First-principles data

We ran r2SCAN on PtSO4 (space group Cc) and found that its r²SCAN energy gap without spin-orbit interaction is 2.15 eV.

When Sc₂MgIr₅B₂ (space group P4/mbm) is calculated with r2SCAN, the (ρλ)_max (worst transport axis) is 26.6 ×10⁻¹⁶ Ω m².